Computed values

PBEsol run on trigonal W2Si3C5 (space group P3m1, no. 156), N-for-C substitution (site 5 of 5), with 20% nitrogen finished: D(E) averaged from about 0.4 eV below to about 0.4 eV above EF = 0.411 states/eV per atom
MS2 run on ZrTi3Si8 (space group Amm2) finished: D(E) averaged from about 0.4 eV below to about 0.4 eV above EF = 0.277 states/eV per atom
r2SCAN+D3(BJ) run on trigonal PtSeTe (space group P3m1, no. 156), P-for-Se substitution, with 25% phosphorus finished: D(E) averaged from about 0.4 eV below to about 0.4 eV above EF = 0.256 states/eV per atom
PBEsol run on rhombohedral AuCd (space group R-3m, no. 166), neutral vacant Au site, 32-atom supercell finished: D(E) averaged from about 0.4 eV below to about 0.4 eV above EF = 0.295 states/eV per atom
r²SCAN run on orthorhombic PdSe2 (space group Pbca, no. 61), neutral Pd-on-Se antisite defect, 24-atom supercell finished: D(E) averaged from about 0.4 eV below to about 0.4 eV above EF = 0.566 states/eV per atom
PBEsol run on Hf2ZrTaO8 (space group Amm2) (remark: doubtful) finished: D(E) averaged from about 0.4 eV below to about 0.4 eV above EF = 0.325 states/eV per atom
LDA run on Si2CGe (space group Pmc21), P substituting for Ge, 25% P finished: D(E) averaged from about 0.4 eV below to about 0.4 eV above EF = 0.179 states/eV per atom
PBE+D3(BJ) run on hexagonal NbWS4 (space group P-6m2, no. 187), neutral vacant S site (next to 3 Nb), 24-atom supercell finished: D(E) averaged from about 0.4 eV below to about 0.4 eV above EF = 0.282 states/eV per atom
PBEsol run on Si4Ge3Sn (space group P3m1) finished: D(E) averaged from about 0.4 eV below to about 0.4 eV above EF = 0.108 states/eV per atom
LDA run on tetragonal RuCuAl4 (space group I422, no. 97) finished: D(E) averaged from about 0.4 eV below to about 0.4 eV above EF = 0.479 states/eV per atom
r2SCAN+D3(BJ) run on triclinic NbWMo2S8 (space group P1, no. 1), P-for-S substitution (site 5 of 8), on 1 of 24 sublattice sites (remark: doubtful) finished: D(E) averaged from about 0.4 eV below to about 0.4 eV above EF = 0.276 states/eV per atom
PBEsol run on cubic ZrN, C-for-N substitution, on 1 of 16 sublattice sites finished: D(E) averaged from about 0.4 eV below to about 0.4 eV above EF = 0.319 states/eV per atom
AM05 run on perovskite-type LaRh3B (remark: doubtful) finished: D(E) averaged from about 0.4 eV below to about 0.4 eV above EF = 0.546 states/eV per atom
r²SCAN run on monoclinic Zr4GeSb7 (space group Pm, no. 6) finished: D(E) averaged from about 0.4 eV below to about 0.4 eV above EF = 0.269 states/eV per atom
r²SCAN run on L12 NbZn3 (space group Pm-3m) finished: D(E) averaged from about 0.4 eV below to about 0.4 eV above EF = 0.333 states/eV per atom
RPBE run on rutile CrO2 (space group P42/mnm) finished: D(E) averaged from about 0.4 eV below to about 0.4 eV above EF = 0.295 states/eV per atom, spin polarization near the Fermi level = 99.92 %, maximum atom-resolved spin moment = 2.102 μ_B